Simulation summary

| Crystal | Space group | Theory | Remark | Mean distance d_avg of the 6 nearest atoms from the Br site [Å] |
|---|---|---|---|---|
| K₁₀N₃Br | No. 187 | PBEsol | doubtful | 3.914 |